DFT results

r2SCAN+rVV10 predicts that a vacuum-separated Hf0.5Zr0.5O2 (-111) slab containing 5 cation layers and constructed from the monoclinic structure (space group P21/c) (alternating Hf/Zr layers, coverage of 4 H2O per 44 Å² surface cell on each side) (remark: not checked against measurements; some molecules are loosely bound and turn easily; sensitive to the arrangement of H; the k-mesh can miss a band edge) has an EA (bulk band edge, higher-vacuum-level surface) of 1.31 eV and an electron affinity (EA) based on the bulk conduction band edge, on the side where the vacuum level is lower of 1.28 eV. r2SCAN+rVV10 gives a free-standing (-101) film of 7 cation layers cut from monoclinic (P21/c) ZrO2 (bare) (remark: not checked against measurements; the k-mesh can miss a band edge) an electron affinity (EA) based on the bulk conduction band edge, averaged over the top and bottom surfaces of 2.54 eV. r2SCAN+rVV10 predicts that a freestanding (210)-oriented film of rocksalt MgO (Fm-3m, 14 cation layers thick) (zero adsorbate coverage) (remark: not checked against measurements; the k-mesh can miss a band edge) has an electron affinity (EA) based on the bulk conduction band edge, averaged over the top and bottom surfaces of -0.15 eV. r2SCAN+rVV10 gives a slab model of the orthorhombic Pbcn HfO2 (001) surface (free-standing, 6 cation layers) (Miller indices referred to a 4.9 × 5.7 × 5.2 Å cell, clean surface) (remark: not checked against measurements; the k-mesh can miss a band edge) an electron affinity (EA) based on the bulk conduction band edge, averaged over the top and bottom surfaces of 2.30 eV.